| formula | system | method | remark | result |
|---|---|---|---|---|
| H interstitial at the SiO2/Si0.75Ge0.25(110) interface (Si0.75Ge0.25 strained to Si) | 0.6 Å into Si0.75Ge0.25 from interface 2, Si coordination 2 (charge +1) and 1 (charge -1) | TASK | one site in one model; the same calculation in HSE06 missed its lab check | transition level above valence band of Si0.75Ge0.25 (+1/-1) 0.20 eV |
| Si vacancy near the interface of HfO2/SiO2 on Si0.75Ge0.25(001) strained to Si | 1.7 Å into the Si0.75Ge0.25 from interface 1, the upper (001) face of Si0.75Ge0.25 against SiO2, at a site bonded to 1 Ge + 3 Si | r²SCAN | one site in one model; one charge is only metastable; a nearby site is lower; a lower state of another sort isn't counted; includes a wider rearrangement of the stack; not converged with the cell's size; the same calculation in HSE06 missed its lab check | transition level above valence band of Si0.75Ge0.25 (-1/-2) 0.66 eV |
| interstitial H near the Si0.75Ge0.25/Si(001) interface, with the Si0.75Ge0.25 pseudomorphic | 1.3 Å into Si0.75Ge0.25 from interface 1, Si coordination 2 (charge +1) and 1 (charge -1) | r²SCAN | one site in one model; a metastable level in HSE06; the same calculation in HSE06 missed its lab check | transition level above valence band of Si0.75Ge0.25 (0/-1) 0.21 eV |